Simulation summary

HfN₄Nb₂V (space group P2/m, No. 10)
functional: r²SCAN+rVV10
remark: doubtful: the run may have ended in a false, metastable or unconverged electronic or spin state
total magnetic moment per atom: 0.01 μ_B/atom

MnTe (space group P63/mmc), +1% biaxial strain in the (11-20) plane
functional: PBEsol
total magnetic moment per atom: 0.00 μ_B/atom